Task: estimate the r²SCAN on r²SCAN+rVV10 geometries result for a surface Zn atom (bonded to 3 O, and to N of the adsorbate; 0.1 Å above the adsorbate-free surface's top heavy atom; one of 2 alike) beside the adsorbed product of the step Zr(NMe2)4 → Zr(NMe2)3* + NMe2* on pristine (10-10)-oriented slab of wurtzite-phase ZnO (adsorbate coverage of 0.75 per nm²) (remark: the product may have lower forms).
Answer: ground-state Bader charge of Zn 1.24 e, Bader charge of Zn with the core hole (hole charge included) 1.79 e and highest minus lowest initial-state Zn 2p3/2 core-level shift (CLS) among like atoms 0.08 eV